Simulation summary

formula	space group	theory	largest principal Born charge of Nb [e]	largest principal refractive index
R-Nb2O5	C2/m	derived from perturbation theory for the dielectric response (r2SCAN)	7.40	2.23